Calculated properties

| Formula | System | Method | Remark | Binding energy (positive if bound) relative to interstitial H 5.1 Å into the GaN (Fermi level at the VBM of GaN) [eV] |
|---|---|---|---|---|
| a Ga vacancy with added H near the interface of Al2SiO5 on GaN(0001) | 3.5 Å into the GaN from interface 1, the Ga face, (0001), of GaN against Al2SiO5 | r²SCAN | one site in one model; the defect moves or rebonds away from this site; includes a wider rearrangement of the stack; an unsure charge correction; not checked against measurements | 1.47 |